Computed values

Crystal, Space group, System, Method, Remark, Result
CoZnSn, Ama2, -, PBEsol, without LO-TO splitting, top optical phonon 295 cm-1
AlAu2Ti, P4/mmm, "(110) surface plane, 4.3 Å thick", r²SCAN, -, largest spin moment on one atom 1.033 μB
CrPd3, Fmmm, "neutral oxygen interstitial, simulation box of 32 atoms", optPBE-vdW, -, density of states within about 0.4 eV of the Fermi level 1.143 states/eV per atom; net spin moment of the cell 0.060 μB; largest spin moment on one atom 2.968 μB
CoSi2WZr, I-4m2, "neutral cobalt monovacancy, simulation box of 25 atoms", r²SCAN, -, mean outward shift of the defect site's first shell of neighbours -0.082 Å; largest shift of a host atom 0.182 Å
Ba2Ag3In4Ga, P-4m2, "neutral Ag vacancy (4-fold site), 30-atom cell, from the pure elements", PET-MAD-S 1.6 (machine-learned potential), -, defect formation energy 0.43 eV
CuSe2Ti6, P-62m, -, r²SCAN, -, density of states within about 0.4 eV of the Fermi level 0.667 states/eV per atom
BaMnRhP2, I-4m2, -, MACE-MPA-0 (machine-learned potential), without LO-TO splitting, top optical phonon 305 cm-1
CInZr3, C2/m, "neutral zirconium monovacancy (15-fold site), simulation box of 30 atoms", r²SCAN, -, mean outward shift of the defect site's first shell of neighbours 0.083 Å; largest shift of a host atom 0.227 Å
Mo2NbTaW4, P-4m2, "zirconium substitutional on tungsten (site 1 of 3), x_Zr = 6.25%", PBEsol, -, density of states within about 0.4 eV of the Fermi level 0.498 states/eV per atom
Hf2S3, R-3, "(11-20) surface plane, 12.1 Å thick", r²SCAN, -, work function 4.35 eV
KGeTe3, P-1, "(001) surface, 6.5 Å film", HSE06, -, calculated band gap 0.64 eV
ordered Cd0.5Zn0.5I2, P-4m2, "copper substitutional on zinc, substitution level 1/4", r2SCAN+D3(BJ), -, lattice constant a 4.224 Å; lattice constant c 12.78 Å; mean distance from the doped site to its 4 nearest neighbours 2.594 Å; change in volume per atom -1.319 %